First-principles data

Q: What does rVV10 give for AuInSeTe (R3m) ([0001] axis strained uniaxially by +1.6%)?
A: The density of states within about 0.2 eV of the Fermi level is 0.247 states/eV per atom and the mean Fermi velocity is 4.326 10⁵ m/s.

Q: What does LDA give for BaZn2 (Imma) (biaxial ε_∥ = -3%, (001) plane)?
A: The density of states within about 0.2 eV of the Fermi level is 0.648 states/eV per atom.

Task: estimate the PBEsol result for SrPbGe2O6 (P4/mmm) ([001] axis strained by +2.25%, remaining dimensions unchanged).
Answer: density of states within about 0.2 eV of the Fermi level 0.016 states/eV per atom, energy relative to the unstrained cell 4.670 meV/atom and uniaxial stress, positive in tension 6.036 GPa

Q: What does revTPSS give for InBNP (P3m1)?
A: The density of states within about 0.2 eV of the Fermi level is 0.348 states/eV per atom.

Q: What does PW91 give for NbWCN (P3m1)?
A: The density of states within about 0.2 eV of the Fermi level is 0.260 states/eV per atom and the mean Fermi velocity is 3.801 10⁵ m/s.

Task: estimate the PBEsol result for SrSiCO (P3m1).
Answer: density of states within about 0.2 eV of the Fermi level 0.950 states/eV per atom

Task: estimate the r2SCAN result for ZrMoN2 (R-3m).
Answer: density of states within about 0.2 eV of the Fermi level 0.514 states/eV per atom and mean Fermi velocity 4.823 10⁵ m/s

Q: What does PBEsol give for TiNbO4 (Cmmm) (+3% biaxial strain in (001), no Poisson relaxation)?
A: The density of states within about 0.2 eV of the Fermi level is 0.565 states/eV per atom, the energy relative to the unstrained cell is 29.38 meV/atom and the mean in-plane stress, positive in tension is 13.13 GPa.

Task: estimate the LDA result for Nb4C2PS (P-6m2) (+2.4% biaxial strain in the (0001) plane).
Answer: density of states within about 0.2 eV of the Fermi level 0.387 states/eV per atom

Q: What does rev-vdW-DF2 give for CuGe2SnTe5 (P3m1)?
A: The density of states within about 0.2 eV of the Fermi level is 0.612 states/eV per atom.

Q: What does r2SCAN give for Zr5CN4 (R-3m)?
A: The density of states within about 0.2 eV of the Fermi level is 0.313 states/eV per atom.

Task: estimate the PBE result for SmSbTe (P4/nmm) (+3% biaxial strain in (110), no Poisson relaxation).
Answer: density of states within about 0.2 eV of the Fermi level 2.522 states/eV per atom, spin polarisation near the Fermi level 79.07 %, largest spin moment on one atom 5.353 μB, energy relative to the unstrained cell 15.62 meV/atom and mean in-plane stress, positive in tension 2.633 GPa

Q: What does rSCAN give for RhCo (R-3m) (at 1.5 GPa)?
A: The density of states within about 0.2 eV of the Fermi level is 1.054 states/eV per atom, the mean Fermi velocity is 4.161 10⁵ m/s, the spin polarisation near the Fermi level is -61.47 % and the largest spin moment on one atom is 2.100 μB.

Task: estimate the PBEsol result for Hf2NiCu (Amm2) (biaxial ε_∥ = +0.5%, (001) plane).
Answer: density of states within about 0.2 eV of the Fermi level 0.969 states/eV per atom, mean Fermi velocity 2.227 10⁵ m/s and energy relative to the unstrained cell 0.355 meV/atom

Task: estimate the LDA result for Li2NiAs2 (Cmcm).
Answer: density of states within about 0.2 eV of the Fermi level 0.211 states/eV per atom

Q: What does PBE give for MoWN2 (P-3m1) ([0001] axis strained uniaxially by -3.6%)?
A: The density of states within about 0.2 eV of the Fermi level is 0.422 states/eV per atom, the mean Fermi velocity is 7.276 10⁵ m/s, the energy relative to the unstrained cell is 27.04 meV/atom and the uniaxial stress, positive in tension is -24.24 GPa.

Q: What does optB88-vdW give for GeSi3C6 (Cm)?
A: The density of states within about 0.2 eV of the Fermi level is 0.090 states/eV per atom.

Task: estimate the PBEsol result for Nb2AsP (Imm2) (biaxial ε_∥ = +1%, (001) plane) (remark: doubtful).
Answer: density of states within about 0.2 eV of the Fermi level 0.181 states/eV per atom

Q: What does PBEsol give for YRu2P2 (I4/mmm) ([001] axis strained uniaxially by +1%)?
A: The density of states within about 0.2 eV of the Fermi level is 0.370 states/eV per atom, the energy relative to the unstrained cell is 0.999 meV/atom and the uniaxial stress, positive in tension is 2.170 GPa.

Task: estimate the PBE+SOC result for TiMoN2 (P-3m1).
Answer: density of states within about 0.2 eV of the Fermi level 0.295 states/eV per atom and mean Fermi velocity 3.507 10⁵ m/s

Task: estimate the PBE+D3(BJ) result for AuSbTe2 (R3m) (remark: doubtful).
Answer: density of states within about 0.2 eV of the Fermi level 0.132 states/eV per atom

Q: What does revPBE give for Ti3HfCP3 (R3m) ([0001] axis strained uniaxially by -4.5%)?
A: The density of states within about 0.2 eV of the Fermi level is 0.525 states/eV per atom, the energy relative to the unstrained cell is 16.25 meV/atom and the uniaxial stress, positive in tension is -7.419 GPa.

Task: estimate the r2SCAN result for V3Co (Pm-3n) (remark: doubtful).
Answer: density of states within about 0.2 eV of the Fermi level 0.629 states/eV per atom

Q: What does LDA give for ReSeTe (P-6m2) (keeping the WSeTe lattice)?
A: The density of states within about 0.2 eV of the Fermi level is 0.969 states/eV per atom and the largest spin moment on one atom is 0.000 μB.